Task: estimate the r2SCAN ΔSCF result for the zirconium–aluminum complex (ZrSc–AlSc) in cubic Sc2O3 (charge +1, on the Sc site with 6 O at 2.12 Å and the Sc site with 6 O at 2.08 to 2.16 Å, atom: O with 1 Al at 2.01 Å, 1 Zr at 2.08 Å and 2 Sc at 2.20 Å, 2.0 Å from the defect) (remark: such values missed their lab check).
Answer: ΔEB(O 1s) relative to the perfect crystal 0.55 eV, O 1s BE shift due to initial-state effects, relative to the perfect lattice 0.45 eV and ΔEB(O 1s) due to final-state effects (vs. the pristine host) 0.10 eV